Simulation summary

crystal & space group & theory & r2SCAN frequency of the lowest optical mode at Γ (negative values denote imaginary frequencies) [1/cm] & ω_max(Γ) (r2SCAN, no LO-TO splitting) [1/cm] & ω_min at cell-doubling q-points (r2SCAN, negative if imaginary) [1/cm] & wavenumber of the largest imaginary mode at the r²SCAN level (written as negative, 0 if absent) [1/cm] & r²SCAN maximum phonon frequency ω_max [1/cm] & first moment of the normalized r2SCAN phonon density of states [1/cm] \\
\hline
CaSn₂ & R3̄m & r²SCAN+rVV10, harmonic & 133 & 192 & 42 & 0 & 212 & 124 \\